First-principles data

[PBEsol] Ag1 Cu2 Sn1, (100)-oriented slab, approximately 9 Å thick, indexed in the unit cell of the ordered structure: density of states within about 0.2 eV of the Fermi level = 0.299 states/eV per atom
[PBE] orthorhombic In2 N1 P1 Sr4(010) (space group #38), 9.8-Å-thick slab (remark: doubtful): density of states within about 0.2 eV of the Fermi level = 0.484 states/eV per atom
[r2SCAN+rVV10+SOC] monoclinic Nb1 S4 Se2 W2 (space group #8), free-standing 2D crystal, 1-layer slab: density of states within about 0.2 eV of the Fermi level = 0.318 states/eV per atom
[PBEsol] orthorhombic Cu1 In4(110) (space group #68), 5.4-Å-thick slab: density of states within about 0.2 eV of the Fermi level = 0.531 states/eV per atom
[PBE] orthorhombic Nb1 W1(010) (space group #67), 4.6-Å-thick slab: density of states within about 0.2 eV of the Fermi level = 1.202 states/eV per atom
[LDA] orthorhombic ordered NiGe0.5Si0.5(010) (space group #26), 5.7-Å-thick slab: density of states within about 0.2 eV of the Fermi level = 0.661 states/eV per atom
[LDA] BaMnGe (space group P4/nmm), (100) surface, 3.9 Å film (remark: doubtful: this method may have relaxed the cell to another structure than the given one): density of states within about 0.2 eV of the Fermi level = 1.097 states/eV per atom, spin polarisation near the Fermi level = -20.45 %, largest spin moment on one atom = 2.360 μB
[PW91] fcc copper(111), 12.6-Å-thick slab: density of states within about 0.2 eV of the Fermi level = 0.318 states/eV per atom
[rev-vdW-DF2] B2CTe (space group R3m), sheet, 2 layers: density of states within about 0.2 eV of the Fermi level = 0.225 states/eV per atom
[optB88-vdW] cubic Hg1 Y1(110) (space group #221), 10.4-Å-thick slab (remark: doubtful): density of states within about 0.2 eV of the Fermi level = 1.296 states/eV per atom
[PBEsol] TaCo2Al (space group P4/mmm), (110) surface, 9.8 Å film: density of states within about 0.2 eV of the Fermi level = 0.922 states/eV per atom
[PBE] monoclinic In2 Sn1(010) (space group #12), 8.4-Å-thick slab (remark: doubtful: the k-mesh, or the interpolation on it, may be too coarse): density of states within about 0.2 eV of the Fermi level = 0.610 states/eV per atom